formula; system; method; remark; result
[Ba(H₂O)₉]²⁺ + NO₃⁻ = [Ba(NO₃)(H₂O)₈]⁺ + H₂O (aqueous); ligand, in any protonation state: nitrate; ωB97M-V/SMD//B3LYP-D4 with no outer waters; "this method missed its lab check; the method's mean absolute error on like measurements is 8.1 log units"; "log10 K_assoc at T = 25 °C -0.3; ΔG°_rxn(25 °C) 1.7 kJ mol⁻¹"
oxygen interstitial close to the amorphous HfO₂/amorphous In₃GaZn₂O₈ interface; 5.8 Å into the amorphous In3GaZn2O8 from interface 2, bonded to 1 O at charge +2, bonded to 1 Ga + 2 In + 1 Zn at charge -2; r2SCAN; "one site in one model; one charge is only metastable; the glass itself may hold the carrier; includes a wider rearrangement of the stack; the defect moves or rebonds away from this site; not converged with the cell's size; the same calculation in HSE06 missed its lab check"; thermodynamic transition level ε(+2/0) relative to the valence band maximum of amorphous In₃GaZn₂O₈ -0.07 eV